First-principles data

Compound  Symmetry  Method  Remark  Mixing energy relative to V4Al5 and Cr4Al5 in the I4/mmm structure [meV per atom]
V-Cr-Al compound VCr3Al5  Imm2, No. 44  PBEsol  doubtful: the cell and its end members may not have kept one structure  -2.819